optB88-vdW predicts that Mg6ZnCdS8 (space group P-1) (remark: doubtful: it includes the strain energy of another functional's geometry) has an energy of mixing ΔE_mix (reference states: Mg₃ZnS₄ and Mg₃CdS₄, both in space group C2/m) of 3.818 meV/atom.